Simulation summary

SnZn$_{3}$Se$_{4}$ (P4/mmm) was studied in PET-OMat-S (machine-learned potential), where its softest optical mode frequency at q = 0 (negative if unstable) equals -87.87 1/cm. NiPd (Pm-3m) (at 1.5 GPa) was studied in GGA-PBE, where its theoretical bandgap energy equals 0.00 eV. RuCo$_{3}$Si$_{4}$ (R3) (-4.5% uniaxial strain along [1-100]) was studied in GGA-PBEsol, where its net magnetization equals 0.09 μB/atom. Within PBE+rVV10L, WVS2Se2 (P3m1) is found to have a theoretical bandgap energy of 0.00 eV. Within WC, PbGe5 (C2/m) (+3% uniaxial strain along [100]) is found to have a DOS within ~0.4 eV of E$_{F}$ of 0.205 states/eV per atom and an applied uniaxial stress (σ > 0 for tension) of 2.233 GPa. Cd2HgS3 (I-4m2) (+2% biaxial strain in the (001) plane, other dimensions held) was studied in HSE06@PBE (remark: doubtful: the k-mesh, or the interpolation on it, may be too coarse), where its theoretical E$_{g}$ (direct) equals 1.244 eV. Within LAK, Li$_{2}$SnWO$_{6}$ (P4/m) (at 5 GPa) is found to have a direction-averaged hole mass m$_{h}$ (harmonic mean) of 1.671 m₀. Within GGA-PBEsol, LiGaW$_{2}$O$_{8}$ (P2/c) is found to have a minimum first-shell distance around Ga of 1.922 angstrom and a longest Ga bond length in the first coordination shell of 2.090 angstrom. NaLaSn$_{2}$O$_{6}$ (Fm-3m) (at 5 GPa) was studied in mBJ, where its theoretical bandgap energy equals 3.11 eV. Ti4Nb3Al9 (P4/mmm) (-1% biaxial strain in the (001) plane) was studied in GGA-PBEsol, where its V/N equals 15.8 Å3/atom. Within rev-vdW-DF2, ordered Sn$_{0.25}$Ge$_{0.75}$Se (Pm) (-3.6% uniaxial strain along [010]) is found to have a lattice constant a of 4.573 angstrom, a unit-cell parameter b of 3.821 angstrom, a lattice parameter c of 11.18 angstrom, a density of 5.546 g/cm^3, an average distance from each atom to its closest neighbor of 2.607 angstrom and a minimum first-shell distance around Ge of 2.576 angstrom. In the lab, unstrained EuTe (NaCl type, Fm-3m) shows an ordered moment of 6.94 μB (for Eu, extrapolated to 0 K). Within GGA-PBEsol, europium telluride (Fm-3m) (-1% uniaxial strain along [111]) is found to have an average Fermi velocity of 1.570 10⁵ m/s, a highest spin magnetic moment among all atomic sites of 6.597 Bohr magnetons, a strain-induced change in total energy of 0.513 meV/atom and an applied uniaxial stress (σ > 0 for tension) of -0.416 GPa. CdZnNCl (P3m1) was studied in GGA-PBEsol, where its theoretical bandgap energy equals 0.00 eV. Ca$_{2}$Mg$_{4}$PBi$_{3}$ (P3m1) was studied in PET-OMAD-S (machine-learned potential), where its enthalpy of formation equals -0.63 eV/atom. Within r²SCAN, Pb$_{3}$S$_{2}$Se (I4/mmm) is found to have an enthalpy of formation of -0.68 eV/atom. IrCoCuAl (F-43m) was studied in GGA-PBEsol (remark: without LO-TO splitting), where its top zone-centre optical mode equals 334 1/cm.